crystal & symmetry & functional & Debye temperature (elastic) [K] \\
\hline
scandium monosulfide & No. 194 & PBEsol & 548.2 \\
HfCu & No. 129 & PBEsol & 293.4 \\
Al4C2SSe & No. 82 & PBEsol & 588.4 \\
W2GeSi3 & No. 99 & PBEsol & 574.8 \\